Calculated properties

We ran LDA on FeCd<sub>2</sub>Al<sub>3</sub>Ga<sub>3</sub> [P-62m, hexagonal] and found that its density of states within about 0.2 eV of the Fermi level is 0.530 states/eV per atom, its spin polarisation near the Fermi level is -5.27 % and its largest spin moment on one atom is 0.298 μB.
When LaYMn<sub>2</sub>CSi<sub>2</sub> [Cm, monoclinic] is calculated with r2SCAN, the energy of formation is -0.51 eV/atom.
We ran PBEsol on Cs2LiRhF6 [P-3m1] and found that its energy of formation is -2.45 eV/atom.
When Na<sub>2</sub>TlInBr<sub>4</sub> [P-1, triclinic] is calculated with PET-MAD-S 1.6 (machine-learned potential), the bulk modulus is 20 GPa.
When AgC<sub>5</sub>N<sub>6</sub>H<sub>3</sub> [P2<sub>1</sub>/c, monoclinic] (-1.2% uniaxial strain along [001]) is calculated with HSE06, the calculated smallest direct gap is 3.103 eV.
We ran HSE06 on GaAlPAs [Pmm2] (-1% biaxial strain in the (001) plane) and found that its calculated band gap is 1.80 eV.
When IrRh<sub>6</sub>In [P4/mmm, tetragonal] is calculated with PBEsol, the volume is 14.2 Å³/atom.
When HfZrSbAs [P-3m1] is calculated with LDA (remark: doubtful: it includes the strain energy of another functional's geometry), the energy of formation is -0.96 eV/atom.
We ran r2SCAN+D3(BJ) on HfPt<sub>2</sub>Se<sub>6</sub> [C2/m, monoclinic] and found that its energy of formation is -0.77 eV/atom.
When CuPdSn<sub>6</sub> [R-3, rhombohedral] is calculated with PBEsol, the volume is 23.3 Å³/atom.
When CsKTeSe [P3m1, trigonal] is calculated with PET-MAD-S 1.6+D3(BJ) (machine-learned potential), the volume is 43.3 Å³/atom.
When Al<sub>2</sub>B<sub>2</sub>N<sub>3</sub>P [R3m, rhombohedral] is calculated with rev-vdW-DF2, the calculated band gap is 0.00 eV.